Mg5GaSn (P4/mmm) | r2SCAN meta-GGA | enthalpy of formation: -0.1 eV/atom
MgAl2Se4 (R-3m) | HISS | calculated HISS band gap: 2.58 eV | calculated Eg^dir − Eg (HISS): 0.00 eV
Dy2Ni2Cu (0 1 3) (Immm), spin-paired calculation | r2SCAN meta-GGA | E_vac − EF: 3.2 eV
ordered BeTe0.75Se0.25 (P-4m2), tin on the selenium site | r2SCAN, against HSE06's band edges | donor transition level below the conduction band minimum: 2.04 eV | EA − EV: 1.45 eV | trap depth of the deepest defect level, relative to the nearest band edge: 1.17 eV